{"formula": "zirconium disilicide (ZrSi₂)", "sg": "Cmcm", "case": "Co_Zr defect, Δμ_i ≤ 0 and vacancy E_f ≥ 0 as the only bounds on the rich limits, no limits from other compounds", "xc": "DFT-r2SCAN", "remark": "not checked against measurements", "heat of solution of bulk cobalt at the Zr-rich limit [eV]": 2.80, "heat of solution of bulk cobalt at the Si-rich limit [eV]": 1.22}
{"formula": "cobalt disilicide (CoSi₂)", "sg": "Fm-3m", "case": "V_Co–O complex, nearest neighbors of O: 2 Si", "xc": "DFT-r2SCAN", "closest O-Si contact [Å]": 1.72, "O–vacancy distance (vacancy on the nearest ideal Co site) [Å]": 1.00}